Computed values

[transition-state theory on optB88-vdW//r2SCAN+rVV10 (no better than guessing on published processes)] wurtzite CoO(0001) with 5.7 bridging OH per nm² (a model of cobalt's native oxide) versus amorphous SiO2 with 4.1 OH per nm², initial uptake of Mo(CO)6 with no inhibitor, 10 Pa precursor partial pressure (remark: r2SCAN+rVV10 missed its lab check on sticking probabilities; first steps on ideal surfaces, not a film's selectivity; one patch of a glass that a learned potential made; the slab has a lower form; this approach missed its lab check on selectivity; this method nearly closes the oxide's gap): base-10 logarithm of the oxidized-Co-to-SiO2 uptake rate ratio at 150 °C = -0.7, base-10 logarithm of the oxidized-Co-to-SiO2 uptake rate ratio at 250 °C = -0.7, base-10 logarithm of the oxidized-Co-to-SiO2 uptake rate ratio at 350 °C = -0.7